Simulation summary

Crystal & Symmetry & System & Theory & Net spin on the atom (in its Voronoi cell) [electrons] & Net s spin on the atom (in its PAW sphere) [electrons] & Net p spin on the atom (in its PAW sphere) [electrons] & Net d spin on the atom (in its PAW sphere) [electrons] \\
\hline
diamond cubic Si & Fd-3m & B on Si's site next to interstitial Cr, charge 0, spin 5/2, about C3v symmetry, nucleus: Si with 4 Si at 2.34 to 2.46 Å and 1 Cr at 2.48 Å, 2.48 Å from the atom with the most spin, mean of 3 alike & DFT-HSE06 & 0.108 & -0.004 & 0.021 & 0.009 \\